DFT-r2SCAN run on CsGeBr3 (P4/mmm) finished: median optical transition energy = 3.516 eV
r2SCAN+D3(BJ) run on CuPN2 (I-42d), +2.4% biaxial strain in the (001) plane finished: median optical transition energy = 8.320 eV
r2SCAN+D3(BJ) run on Mg3Al2P4 (C2/c), external pressure of 6 GPa finished: median optical transition energy = 5.044 eV
DFT-r2SCAN run on Mg4ZnHgAs4 (P3m1), -3% uniaxial strain along [0001] finished: median optical transition energy = 3.588 eV, E_strained − E_unstrained = 5.840 meV per atom, uniaxial tensile stress (negative in compression) = -2.951 GPa